First-principles data

GGA-PBEsol gives a supported Re cluster of 6 atoms on α-SiO2(101) (cristobalite) with 4.9 single SiOH/nm² (most stable configuration found, no reaction with the surface) (remark: the same calculation in r2SCAN+rVV10 missed its lab check; may include a change of the surface itself; rests on an intact structure that is metastable against reacting with the surface; a cluster reacted with the surface in this method) an Eb/n relative to isolated adatoms (positive = attractive) of 5.01 eV, an E_(N−1) + E1 − EN (adsorbed clusters and isolated adatom) of 8.40 eV, a formation energy per atom relative to the bulk metal of 3.43 eV, a cluster binding energy per atom with respect to atoms in vacuum (> 0 if bound) of 5.36 eV, an E_frag (4 + 2 atoms, fragments adsorbed) of 8.46 eV and an E_frag (3 + 3 atoms, fragments adsorbed) of 10.16 eV.
rev-vdW-DF2//r2SCAN+rVV10 predicts that the reaction Hf* + 4 Cl* + 4 iPrOH(g) → Hf vacancy + Hf(OiPr)4(g) + 4 HCl(g) at a top Hf atom (originally bonded to 4 O and 3 Cl) on chlorinated monoclinic HfO2(-111), with 9.2 Cl per nm² (1.31 nm² cell) (remark: r2SCAN+rVV10 missed its lab check on which materials etch; includes the strain of a crowded layer; may include a rearrangement of the surface) has an overall reaction energy, normalised to the number of atoms removed of 1.62 eV.